First-principles data

r2SCAN predicts that La2OS2 (P21/c) has a Debye sound velocity of 2.92 km/s, a maximum sound velocity over all directions of 5.20 km/s, a minimum sound velocity over all directions of 2.21 km/s, a longitudinal acoustic impedance of the polycrystalline aggregate of 25.9 MRayl and a Cahill minimum thermal conductivity κ_min at 300 K of 0.66 W/m·K. r2SCAN gives C-type erbium disilicate a Debye sound velocity of 3.67 km/s, a maximum sound velocity over all directions of 7.60 km/s, a minimum sound velocity over all directions of 2.56 km/s, a longitudinal acoustic impedance of the polycrystalline aggregate of 38.4 MRayl and a Cahill minimum thermal conductivity κ_min at 300 K of 1.13 W/m·K. r2SCAN+U gives CaCoTi(PO4)3 (R3c) a Debye sound velocity of 4.63 km/s, a maximum sound velocity over all directions of 8.34 km/s, a minimum sound velocity over all directions of 3.81 km/s, a longitudinal acoustic impedance of the polycrystalline aggregate of 25.5 MRayl and a Cahill minimum thermal conductivity κ_min at 300 K of 1.28 W/m·K. r2SCAN predicts that Ba3Sr4O7 (Immm) has a Debye sound velocity of 3.23 km/s, a maximum sound velocity over all directions of 5.27 km/s, a minimum sound velocity over all directions of 2.76 km/s, a longitudinal acoustic impedance of the polycrystalline aggregate of 28.0 MRayl and a Cahill minimum thermal conductivity κ_min at 300 K of 0.78 W/m·K.